First-principles data

crystal & space group & case & method & formation enthalpy [eV] \\
\hline
trigonal C4 Mo1 Si3 & P3m1 & neutral C_i defect, 32-atom cell, from the pure elements & MACE-MPA-0 (machine-learned potential) & 2.3 \\